Task: estimate the DD-RSH-CAM result for Br on N's site in InAl7N8 (Cm) (an ordered alloy, on the 2a site with 4 Al neighbours at a mean 1.94 Å).
Answer: nearest-neighbour Br–Al distance, charge state +2 2.43 Å, bromine displacement from the lattice site in the +2 charge state 0.12 Å, nearest-neighbour Br–Al distance, charge state 0 2.41 Å and bromine displacement from the lattice site in the 0 charge state 0.11 Å

Q: What does DFT-r2SCAN give for Br on O's site in α-Al2O3 (R-3c) (remark: this charge state isn't settled)?
A: The nearest-neighbour Br–Al distance, charge state 0 is 2.20 Å and the bromine displacement from the lattice site in the 0 charge state is 0.21 Å.